First-principles data

With r2SCAN on HSE06 geometries, we obtain for the point defect Au_Zn in wurtzite ZnO (charge 0, spin 1/2, about Cs symmetry, nucleus: Zn with 4 O at 1.95 to 2.02 Å, 2.97 Å from the atom with the most spin, mean of 2 alike) a quadrupole coupling eQVzz/h of ⁶⁷Zn of 9.76 MHz and a net spin on the atom (in its Voronoi cell) of 0.008 electrons.
With PBEsol on HSE06 geometries, we obtain for the W_In–v_Zn pair in ZnGaInO4 [P2/m] (Ga and Zn ordered in rows, charge +2, spin 1/2, on the In site with 6 O at a mean 2.19 Å, about C1 symmetry, nucleus: Zn with 4 O at 1.97 to 2.00 Å, 2.0 Å from the atom with the most spin) (remark: not fully relaxed) a quadrupole coupling eQVzz/h of ⁶⁷Zn of 9.41 MHz and a net spin on the atom (in its Voronoi cell) of 0.013 electrons.